Simulation summary

* Mg6IrZn5 [P2/m, monoclinic]: DFT-r2SCAN reflectance (450 nm) 74 %, reflectance (550 nm) 76 %, reflectance (633 nm) 78 %, reflectance (650 nm) 78 %
* Y3AuAl3Sn2 [P-62m]: DFT-r2SCAN reflectance (450 nm) 52 %, reflectance (550 nm) 53 %, reflectance (633 nm) 52 %, reflectance (650 nm) 52 %
* Ba3Ag8Zn3 [Immm, orthorhombic]: DFT-r2SCAN reflectance (450 nm) 64 %, reflectance (550 nm) 66 %, reflectance (633 nm) 67 %, reflectance (650 nm) 67 %
* Pd15Sn4Te [P4/mmm, tetragonal]: DFT-r2SCAN reflectance (450 nm) 63 %, reflectance (550 nm) 67 %, reflectance (633 nm) 66 %, reflectance (650 nm) 66 %